Mg8NiPt2 (space group C2/m) by r2SCAN => electrons per atom (filled shells, Ni 3d) 9.2, band centre from the Fermi level (filled shells, Ni 3d) -1.48 eV, electrons per atom (filled shells, Pt 5d) 9.5, band centre from the Fermi level (filled shells, Pt 5d) -3.42 eV